PBE+D3 predicts that ordered Mg0.5Zn0.5O (R3m, no. 160) ((0001) plane strained biaxially by +1.6%, remaining dimensions unchanged) has an E_strain of 5.589 meV atom⁻¹ and a mean in-plane normal stress in the tension-positive convention of 4.407 GPa.
MEAM (force field) predicts that Co1 Mn1 Ni6 (P4/mmm, no. 123) (-1% strain applied along the [001] axis) has an E_strain of 0.493 meV atom⁻¹ and a σ (uniaxial, tension positive) of -1.408 GPa.
DFT (PBEsol) predicts that rhombohedral perovskite LaAlO3 (uniaxial strain ∥ [0001]: +3%, transverse dimensions constant) has an E_strain of 11.14 meV atom⁻¹ and a σ (uniaxial, tension positive) of 11.08 GPa.
PET-MAD-S 1.6 (machine-learned potential) gives Sc4CdPb (P-6m2) (+2% uniaxial strain along [1-100]) an E_strain of 2.117 meV atom⁻¹ and a σ (uniaxial, tension positive) of 1.399 GPa.
GFN1-xTB (tight binding) gives ordered Sn0.4Ge0.6 (R-3m, no. 166) (biaxially strained by -1.6% in the (0001) plane) an E_strain of 4.286 meV atom⁻¹ and a mean in-plane normal stress in the tension-positive convention of -1.573 GPa.
DFT (PBEsol) gives Ca1 Cd1 Ge1 P2 (P6_3mc, no. 186) (uniaxial strain ∥ [11-20]: +2%, transverse dimensions constant) an E_strain of 2.392 meV atom⁻¹ and a σ (uniaxial, tension positive) of 1.771 GPa.
GFN1-xTB (tight binding) gives Mo1 S2 Se2 W1 (P3m1, no. 156) (biaxially strained by +1% in the (0001) plane) an E_strain of 2.163 meV atom⁻¹ and a mean in-plane normal stress in the tension-positive convention of 1.860 GPa.
PET-OMat-S (machine-learned potential) gives a 2D form of P (+0.8% uniaxial strain along the shortest lattice vector) an E_strain of 0.627 meV atom⁻¹ and a uniaxial stress (tension positive) of 0.667 N/m.
SevenNet-0 (machine-learned potential) gives In1 P1 S4 (I-4, no. 82) (biaxially strained by -2% in the (001) plane) an E_strain of 0.579 meV atom⁻¹ and a mean in-plane normal stress in the tension-positive convention of -0.154 GPa.
PET-OMAD-S+D3(BJ) (machine-learned potential) gives ordered Hf0.5Zr0.5O2 (Pc, no. 7) (biaxially strained by -0.5% in the (001) plane) an E_strain of 0.815 meV atom⁻¹ and a mean in-plane normal stress in the tension-positive convention of -2.413 GPa.
GFN1-xTB (tight binding) gives B1 N1 (P-6m2, no. 187) (-1% strain applied along the [11-20] axis) an E_strain of 2.259 meV atom⁻¹ and a σ (uniaxial, tension positive) of -7.860 GPa.
SevenNet-0 (machine-learned potential) gives Ru3 Si3 V1 Zr2 (Amm2, no. 38) (biaxially strained by -1% in the (001) plane) an E_strain of 1.849 meV atom⁻¹ and a mean in-plane normal stress in the tension-positive convention of -1.925 GPa.
EAM (force field) predicts that alpha-Zr (P6_3/mmc, no. 194) (-0.5% strain applied along the [0001] axis) has an E_strain of 0.212 meV atom⁻¹ and a σ (uniaxial, tension positive) of -0.577 GPa.
PET-OMat-S (machine-learned potential) gives NiAs-type TiSb (+3% strain applied along the [0001] axis) an E_strain of 4.068 meV atom⁻¹ and a σ (uniaxial, tension positive) of 1.859 GPa.
DFT (PBEsol) predicts that CsCu2Cl3 (Cmcm) (+4.5% biaxial strain in the (001) plane, other dimensions held) has an E_strain of 6.453 meV atom⁻¹ and a mean in-plane normal stress in the tension-positive convention of 0.948 GPa.
PET-MAD-S 1.6 (machine-learned potential) gives kappa-carbide Co3AlC ([110], [001] shear strain component = +1.5%) an E_strain of 0.668 meV atom⁻¹ and a τ of 1.499 GPa.
DFT (PBE) gives a 2D form of In4 S1 Se1 Te2 (+1.5% uniaxial strain along the shortest lattice vector, other dimensions fixed) an E_strain of 0.819 meV atom⁻¹ and a uniaxial stress (tension positive) of 0.664 N/m.
PET-MAD-S 1.6 (machine-learned potential) gives Mo6 W1 (Fmmm, no. 69) (biaxially strained by -1% in the (010) plane) an E_strain of 3.467 meV atom⁻¹ and a mean in-plane normal stress in the tension-positive convention of -3.595 GPa.
PET-OMat-S+D3(BJ) (machine-learned potential) predicts that K4OI2 (I4/mmm) (+1% biaxial strain in the (100) plane) has an E_strain of 0.834 meV atom⁻¹ and a mean in-plane normal stress in the tension-positive convention of 0.374 GPa.
EAM (force field) predicts that fluorite-type AuAl2 (-1.6% strain applied along the [001] axis) has an E_strain of -0.651 meV atom⁻¹ and a σ (uniaxial, tension positive) of 0.626 GPa.
DFT (PBEsol) gives a sheet of Bi2Se3 (+3.2% biaxial strain in its plane) an E_strain of 8.003 meV atom⁻¹ and an average in-plane stress (tensile positive) of 0.943 N/m.
PET-MAD-S 1.6 (machine-learned potential) predicts that O6 Sr2 Ti1 Zr1 (I4/m, no. 87) (biaxially strained by -0.75% in the (100) plane) has an E_strain of 1.489 meV atom⁻¹ and a mean in-plane normal stress in the tension-positive convention of -2.538 GPa.
DFT (PBE) predicts that K3Au3Sb2 (R-3m) (+1.5% uniaxial strain along [0001]) has an E_strain of 0.647 meV atom⁻¹ and a σ (uniaxial, tension positive) of 0.435 GPa.
r2SCAN meta-GGA gives Mo1 Si6 W2 (C222, no. 21) (biaxially strained by -2.4% in the (100) plane) an E_strain of 28.03 meV atom⁻¹ and a mean in-plane normal stress in the tension-positive convention of -14.72 GPa.